First-principles data

| Formula | Space group | Case | Functional | Result |
|---|---|---|---|---|
| BN | F-43m | Cd substituting for B, 1 in 27 | DFT (r2SCAN) | substitution energy E_sub 12.7 eV |
| Y2Ga2Se (yttrium gallium selenide) | R-3m | (11-20) facet, 4.1 Å thick film | DFT (r2SCAN) | avg. NN distance rNN 2.688 Å; film thickness t from the outermost nuclear positions 2.313 Å; shortest interatomic distance 2.514 Å |